Ta4W3Ru intermetallic [No. 47] by the Boltzmann equation for a metal (r2SCAN, scaled by Ziman's formula, with PBEsol's spin-orbit correction) => r2SCAN Ziman electron-phonon resistivity at 77 K, SOC-corrected where applicable 1.14 μΩ·cm
Y4ThN5 (yttrium thorium nitride) [No. 87] by the Boltzmann equation for a metal (r2SCAN, scaled by Ziman's formula, with PBEsol's spin-orbit correction) => r2SCAN Ziman electron-phonon resistivity at 77 K, SOC-corrected where applicable 0.94 μΩ·cm
Hf4MoN4 [I4/m] by the Boltzmann equation for a metal (r2SCAN, scaled by Ziman's formula, with PBEsol's spin-orbit correction) => r2SCAN Ziman electron-phonon resistivity at 77 K, SOC-corrected where applicable 5.12 μΩ·cm
CuSn2 intermetallic [No. 225] by the Boltzmann equation for a metal (r2SCAN, scaled by Ziman's formula, with PBEsol's spin-orbit correction) => r2SCAN Ziman electron-phonon resistivity at 77 K, SOC-corrected where applicable 1.71 μΩ·cm
Hf2GaC (hafnium gallium carbide) [No. 194] by the Boltzmann equation for a metal (r2SCAN, scaled by Ziman's formula, with PBEsol's spin-orbit correction) => r2SCAN Ziman electron-phonon resistivity at 77 K, SOC-corrected where applicable 3.41 μΩ·cm
NaAuBi [F-43m] by the Boltzmann equation for a metal (r2SCAN, scaled by Ziman's formula, with PBEsol's spin-orbit correction) => r2SCAN Ziman electron-phonon resistivity at 77 K, SOC-corrected where applicable 6.73 μΩ·cm
In4As3Te [No. 121] by the Boltzmann equation for a metal (r2SCAN, scaled by Ziman's formula, with PBEsol's spin-orbit correction) => r2SCAN Ziman electron-phonon resistivity at 77 K, SOC-corrected where applicable 8.85 μΩ·cm
Zr3Te2 (zirconium telluride) [No. 139] by the Boltzmann equation for a metal (r2SCAN, scaled by Ziman's formula, with PBEsol's spin-orbit correction) => r2SCAN Ziman electron-phonon resistivity at 77 K, SOC-corrected where applicable 9.79 μΩ·cm